DFT results

crystal  system  functional  remark  net spin moment (charge state 0) [μB]  length of the C atom's shortest bond, to H (charge state 0) [Å]  intrinsic atomic orbital (IAO) charge of the C atom (charge state 0) [e]
C interstitial near the SiO₂/4H-SiC(112̄0) interface  1.3 Å into the amorphous SiO2 from interface 2, bonded to 1 C + 1 H + 1 O + 1 Si at charge +2, bonded to 1 O + 2 Si at charge -2  HSE  one site in one model; the defect moves or rebonds away from this site  0.00  1.071  -0.46